With r2SCAN+D4, we obtain for an indium sulfide(10-10) slab (space group R-3c, No. 167) (5.7 Å film) an E_vac − E_CBM of 4.4 eV.
Calculations on Al8Pt5Ru3 (space group Pm-3m, No. 221) with r2SCAN yield a k at 193 nm of 1.383.
With HSE06, we obtain for K substituting for Rb (4-fold site) in Rb2PdO2 (space group Cmc21) (1 in 12) a cell parameter a of 3.177 Å, a b-axis length of 11.40 Å, a c-axis length of 10.10 Å, an avg. dopant–NN distance (4 neighbors) of 2.720 Å and a lattice volume change on a per-atom basis of -0.850 %.
With BEEF-vdW, we obtain for In substituting for Ta (site 1 of 2) in 4Hb-TaSe2 (space group P63/mmc) (1 in 16) (remark: doubtful: the cells may differ in a second way, such as a distortion that only some of them made, so their differences needn't come from the stated change) a DOS within ~0.4 eV of EF of 0.532 states/eV per atom.
With HSEsol, we obtain for an AlAg(100) slab (space group C2/m, No. 12) (8.2 Å film) (remark: doubtful: it includes the strain energy of another functional's geometry) an E_surf of 1.2 J m⁻².
Calculations on a two-dimensional crystal of Sn2Te2Se (space group R-3m, No. 166) (1 layer) with v2-sregTM yield an electron work function of 4.8 eV.
With MS1, we obtain for Bi-site Cd in Bi2Sr2O5 (space group P2_1/c, No. 14) (1 in 8) (remark: doubtful: it includes the strain energy of another functional's geometry) a substitutional energy of 2.0 eV.
With HISS+SOC, we obtain for the (11-20) surface of LiLuTe2 (space group R-3m) (18.9 Å film) an IP of 5.3 eV.
Calculations on a (010)-cut slab of PdTi (about 11 Å thick (on the ordered crystal's own axes), with Au for the outermost Pd) with HISS yield a DOS within ~0.2 eV of EF of 0.772 states/eV per atom.
With HSE12s, we obtain for an In6MgCa2(10-10) slab (space group P-3m1, No. 164) (11.1 Å film) (remark: doubtful: it includes the strain energy of another functional's geometry) an E_surf of 0.5 J m⁻².
With r2SCAN, we obtain for a (100)-cut slab of ZnAuNi2 (about 8 Å thick (on the ordered crystal's own axes), with Pt for the outermost Au) a spin polarisation near the Fermi level of -58.21 % and a max. atomic spin moment ms of 0.675 Bohr magnetons.
With HSEsol, we obtain for Nb2Ti2ZrN5 (space group I4mm, No. 107) a DOS within ~0.2 eV of EF of 0.329 states/eV per atom.
Calculations on a VTaSi(100) slab (space group P4/nmm, No. 129) (15.8 Å film) with PBEsol yield an E_surf of 3.0 J m⁻².
With MS-B86bl, we obtain for neutral antisite Pb on the Te sublattice (site 3 of 4) in SnPb5S2Te4 (space group Pm, No. 6) (24-atom cell, from the pure elements) (remark: doubtful: it includes the strain energy of another functional's geometry) a defect formation energy of 2.3 eV.
With r2SCAN, we obtain for a neutral Pt vacancy (next to 2 Co, 6 Ni and 4 Pt) in Ni5Pt6Co (space group P4/mmm, No. 123) (48-atom cell) a DOS within ~0.4 eV of EF of 0.916 states/eV per atom, a spin polarisation near the Fermi level of -58.29 %, a cell spin magnetic moment of 35.35 Bohr magnetons and a max. atomic spin moment ms of 2.270 Bohr magnetons.
Calculations on Ti-site Mn in GaNb2Ti2C3 (space group P6_3/mmc, No. 194) (25% Mn) with v2-sregTM yield a DOS within ~0.4 eV of EF of 0.403 states/eV per atom, a spin polarisation near the Fermi level of -10.08 %, a cell spin magnetic moment of 1.527 Bohr magnetons and a max. atomic spin moment ms of 1.852 Bohr magnetons.